Q: What does vdW-DF-cx give for a neutral Sn vacancy (site 3 of 3) in Ag6Sn5 (space group C2/c) (44-atom cell, Sn-rich) (remark: doubtful: it includes the strain energy of another functional's geometry)?
A: The defect formation energy is 1.51 eV.